{"compound": "ZrTaSn2S8", "space_group": "P2/m", "system": "+1.2% biaxial strain in the (100) plane", "method": "rev-vdW-DF2", "density of states within about 0.4 eV of the Fermi energy [states/eV per atom]": 0.233, "total energy per atom referenced to zero strain [meV atom⁻¹]": 1.339, "average in-plane normal stress (+ tensile, − compressive) [GPa]": 0.851}
{"compound": "Mg4Ir8Al3Si", "space_group": "Pm-3m", "method": "GGA-PBEsol", "remark": "doubtful", "density of states within about 0.4 eV of the Fermi energy [states/eV per atom]": 0.264}
{"compound": "Hf3TaAl2C2", "space_group": "P-6m2", "method": "GGA-PBEsol", "density of states within about 0.4 eV of the Fermi energy [states/eV per atom]": 0.320, "relative energy E_rel (reference: P3m1 ordering) [meV atom⁻¹]": 0.983}
{"compound": "NaRhAs", "space_group": "P213", "method": "GGA-PBEsol", "density of states within about 0.4 eV of the Fermi energy [states/eV per atom]": 0.596}
{"compound": "Hf2RuAl3", "space_group": "P63/mmc", "system": "+3.6% uniaxial strain along [11-20], other dimensions held", "method": "GGA-PBEsol", "density of states within about 0.4 eV of the Fermi energy [states/eV per atom]": 0.776, "total energy per atom referenced to zero strain [meV atom⁻¹]": 15.49, "axial stress under uniaxial loading (tensile positive) [GPa]": 8.043}
{"compound": "R-phase TiNi", "space_group": "P-3", "system": "-1% uniaxial strain along [0001]", "method": "r2SCAN meta-GGA", "density of states within about 0.4 eV of the Fermi energy [states/eV per atom]": 1.091, "total energy per atom referenced to zero strain [meV atom⁻¹]": 0.436, "axial stress under uniaxial loading (tensile positive) [GPa]": -0.983}
{"compound": "hexagonal Hf3GeN2", "space_group": "P63/mmc", "method": "r²SCAN+rVV10", "density of states within about 0.4 eV of the Fermi energy [states/eV per atom]": 0.294}
{"compound": "Mo3IrPtAl3", "space_group": "R3", "method": "HSE06 hybrid DFT", "density of states within about 0.4 eV of the Fermi energy [states/eV per atom]": 0.604}
{"compound": "tetragonal Ni7Fe6Pt", "space_group": "P4/mmm", "system": "at 1.5 GPa", "method": "GGA-PBEsol", "density of states within about 0.4 eV of the Fermi energy [states/eV per atom]": 0.928, "spin polarization near EF [%]": -31.93, "maximum atom-resolved spin moment [Bohr magnetons]": 2.598}
{"compound": "tetragonal Pd4W3V5", "space_group": "I4mm", "system": "I4mm order with 67% unlike pairs", "method": "AM05", "density of states within about 0.4 eV of the Fermi energy [states/eV per atom]": 0.822}
{"compound": "trigonal Hf9Mg2CaC3", "space_group": "P-3m1", "method": "v2-sregTM", "density of states within about 0.4 eV of the Fermi energy [states/eV per atom]": 0.642}
{"compound": "trigonal In4NP2Sb", "space_group": "P3m1", "system": "P3m1 order with 40% unlike pairs", "method": "MS-PBEl", "density of states within about 0.4 eV of the Fermi energy [states/eV per atom]": 0.110}
{"compound": "hexagonal NbS2", "space_group": "P63/mmc", "system": "-3% uniaxial strain along [11-20], other dimensions held", "method": "rev-vdW-DF2", "density of states within about 0.4 eV of the Fermi energy [states/eV per atom]": 0.567}
{"compound": "orthorhombic W5Mn", "space_group": "Cmmm", "system": "spins ferromagnetic", "method": "TM", "density of states within about 0.4 eV of the Fermi energy [states/eV per atom]": 0.711, "spin polarization near EF [%]": 38.86, "maximum atom-resolved spin moment [Bohr magnetons]": 1.896}
{"compound": "rhombohedral Nb2Ta3V2C7", "space_group": "R3m", "method": "r2SCAN meta-GGA", "density of states within about 0.4 eV of the Fermi energy [states/eV per atom]": 0.384}
{"compound": "orthorhombic AuAg2Pt3Mg6Ba3", "space_group": "Fmm2", "system": "+3% biaxial strain in the (010) plane, other dimensions held", "method": "r2SCAN meta-GGA", "remark": "doubtful: the average over energy may be far from the value at the Fermi level itself, and can even change the other way", "density of states within about 0.4 eV of the Fermi energy [states/eV per atom]": 0.427}
{"compound": "orthorhombic In6AgZnAu4Y4Sr2", "space_group": "Imm2", "method": "GGA-PBEsol", "density of states within about 0.4 eV of the Fermi energy [states/eV per atom]": 0.403}
{"compound": "ScNiO3", "space_group": "Pnma", "system": "spins alternating (001) planes", "method": "GGA-PBEsol", "density of states within about 0.4 eV of the Fermi energy [states/eV per atom]": 0.409, "maximum atom-resolved spin moment [Bohr magnetons]": 0.252, "energy with respect to the ferromagnetically initialized state [meV per Ni atom]": 24.95}
{"compound": "CSe2", "space_group": "P63/mmc", "system": "at 4 GPa", "method": "r²SCAN+rVV10", "density of states within about 0.4 eV of the Fermi energy [states/eV per atom]": 0.526, "ΔH relative to P42/mnm [meV atom⁻¹]": 726.7}
{"compound": "monoclinic ordered PdSe0.5S1.5", "space_group": "P21", "system": "-2.4% biaxial strain in the (001) plane, other dimensions held", "method": "rVV10", "density of states within about 0.4 eV of the Fermi energy [states/eV per atom]": 0.204, "total energy per atom referenced to zero strain [meV atom⁻¹]": 15.27, "average in-plane normal stress (+ tensile, − compressive) [GPa]": -5.242}
{"compound": "orthorhombic In3Ag3Y3SrBa2", "space_group": "Imm2", "method": "HSE06 hybrid DFT", "density of states within about 0.4 eV of the Fermi energy [states/eV per atom]": 0.575}
{"compound": "monoclinic PtNb2Ta8", "space_group": "C2/m", "method": "vdW-DF3-opt1", "density of states within about 0.4 eV of the Fermi energy [states/eV per atom]": 0.941}
{"compound": "B3Al4As6Bi", "space_group": "Imm2", "method": "r2SCAN meta-GGA", "density of states within about 0.4 eV of the Fermi energy [states/eV per atom]": 0.113}
{"compound": "monoclinic La3GeS2", "space_group": "C2/m", "system": "Immm order", "method": "HSE06 hybrid DFT", "density of states within about 0.4 eV of the Fermi energy [states/eV per atom]": 0.271}
{"compound": "Nb2Re2Se5Te3", "space_group": "P3m1", "method": "rev-vdW-DF2", "density of states within about 0.4 eV of the Fermi energy [states/eV per atom]": 0.774, "spin polarization near EF [%]": 3.09}
{"compound": "mu-Co7Mo6", "system": "+1.6% uniaxial strain along [0001]", "method": "GGA-PBEsol", "density of states within about 0.4 eV of the Fermi energy [states/eV per atom]": 1.210, "spin polarization near EF [%]": -4.80, "maximum atom-resolved spin moment [Bohr magnetons]": 0.948, "total energy per atom referenced to zero strain [meV atom⁻¹]": 4.253, "axial stress under uniaxial loading (tensile positive) [GPa]": 7.018}
{"compound": "orthorhombic NiCuO2", "space_group": "Pmmm", "system": "+1% uniaxial strain along [010], other dimensions held", "method": "GGA-PBEsol", "density of states within about 0.4 eV of the Fermi energy [states/eV per atom]": 0.559, "total energy per atom referenced to zero strain [meV atom⁻¹]": 0.770, "axial stress under uniaxial loading (tensile positive) [GPa]": 2.402}
{"compound": "trigonal ordered ReSnS3.5Se0.5", "space_group": "P3m1", "method": "optB86b-vdW", "density of states within about 0.4 eV of the Fermi energy [states/eV per atom]": 0.502, "spin polarization near EF [%]": 22.48, "maximum atom-resolved spin moment [Bohr magnetons]": 0.824}
{"compound": "orthorhombic Ti2CaO4", "space_group": "Cmcm", "method": "MS2", "density of states within about 0.4 eV of the Fermi energy [states/eV per atom]": 0.407}
{"compound": "orthorhombic NiCo5Ir", "space_group": "Cmmm", "method": "GGA-PBEsol", "density of states within about 0.4 eV of the Fermi energy [states/eV per atom]": 1.259, "spin polarization near EF [%]": -35.18, "maximum atom-resolved spin moment [Bohr magnetons]": 1.687, "relative energy E_rel (reference: I4mm ordering) [meV atom⁻¹]": -24.64}
{"compound": "monoclinic WNbTe5", "space_group": "P21/m", "method": "DFT-LDA", "density of states within about 0.4 eV of the Fermi energy [states/eV per atom]": 0.399}
{"compound": "monoclinic MoNbAs4", "space_group": "P2/m", "method": "HSE06 hybrid DFT", "density of states within about 0.4 eV of the Fermi energy [states/eV per atom]": 0.240}